DFT results

formula; space group; theory; result
AgCd5; No. 8; phonons alone in r²SCAN, at 300 K; electron λ_mfp (300 K, r2SCAN) 23.3 nm
V4AlC3 MAX phase(10-10) slab; -; r²SCAN; work function φ 4.2 eV